Calculated properties

crystal & case & functional & remark & isotropic ⁵⁷Fe hyperfine coupling constant A$_{iso}$ [MHz] & iron-57 axial hyperfine constant (A∥ − A$_{iso}$)/2 [MHz] \\
\hline
GaN (gallium nitride) & Fe-on-Ga substitution adjacent to a P-on-N substitution, charge -1, spin 2, about Cs symmetry, nucleus: Fe with 3 N at 1.99 to 2.07 Å and 1 P at 2.25 Å, part of the defect and with the most spin & r²SCAN on HSE06 geometries & transition-metal guests' couplings missed their lab check; the orbital term is left out, and may be large & -8.09 & 4.94 \\